Formula & Space group & System & Functional & Calculated band-gap energy [eV] \\
\hline
Al₄SnSiS₂ & I4̄ & - & DD-r²SCANH & 1.4 \\
Cs₂AuAs & Cmcm & on the lattice of Cs2AuSb & GW (G0W0@PBEsol) & 1.3 \\
La4SbP2Se & P2/m & - & DFT-LDA & 0.0 \\
Rh₂Al₃ & I4/mmm & - & LAK & 0.0 \\